Simulation summary

formula & space group & case & functional & result \\
\hline
YLuTa2S8 & P2/m & SL with (m, n) = (2, 2) & HSE06+D3 & volumetric mass density 5.270 g/cm³; average nearest-neighbor distance 2.475 Å; a 6.470 Å; b-axis length 3.623 Å; cell length c 23.72 Å; angle between the a and c axes of the conventional cell 90.81 deg \\
In4AlBP2Bi4 & C222 & SL with (m, n) = (1, 1) & r2SCAN & volumetric mass density 6.489 g/cm³; average nearest-neighbor distance 2.543 Å; a 6.168 Å; b-axis length 18.76 Å; cell length c 6.170 Å; Al–neighbour distance averaged over the 4 closest atoms 2.768 Å \\